{"formula": "(101)-oriented α-cristobalite SiO₂ with surface concentrations of 2.4 × 10¹⁴ OSi(CH3)3/cm² and 2.4 × 10¹⁴ OH/cm²", "case": "C atom (in a molecule with no bond to the surface; bonded to 3 H and C; one of 2 alike) of intact adsorbed 3-hexyne, surface coverage 0.61 nm⁻²", "xc": "PBEsol ΔSCF on r²SCAN+rVV10 geometries", "remark": "not checked against measurements; one of several forms of this termination; at best metastable, as a reacted form is lower", "core-level C 1s binding-energy shift (relative to C bonded to 3 H and C in gaseous hexyne) [eV]": -1.15}
{"formula": "pristine Ni(111)", "case": "C atom (in C2H5S; bonded to 2 H, C and S) of reacted EtSH (split into C2H5S (on Ni) and H (on Ni)), surface coverage 1.20 nm⁻²", "xc": "PBEsol ΔSCF on r²SCAN+rVV10 geometries", "remark": "not checked against measurements; other products may be lower", "core-level C 1s binding-energy shift (relative to C bonded to 2 H, C and S in gaseous EtSH, after adding the adsorbate-free surface's work function) [eV]": -1.38}